First-principles data

## monoclinic Sb$_{6}$S$_{3}$Se$_{2}$Te$_{4}$ (Cm), free-standing 2D crystal, 2 layers
vdW-DF3-opt1 results
calculated band gap: 0.45 eV